Calculated properties

Q: What does HSE06 hybrid DFT give for Cs2NaAs (space group P63/mmc)?
A: The calculated E_gap is 1.0 eV.

Task: estimate the HSE06 hybrid DFT result for monoclinic KSrCuBr₄ (space group P2₁/m, No. 11).
Answer: calculated E_gap 4.0 eV

Q: What does HSE06 hybrid DFT give for triclinic Cs₃Mn₃V₄O₁₆ (space group P-1, No. 2)?
A: The calculated E_gap is 2.5 eV.

Task: estimate the r2SCAN+rVV10 result for triclinic C₂₀H₂₀Cu₅N₆O₁₄ (space group P-1, No. 2).
Answer: calculated E_gap 1.4 eV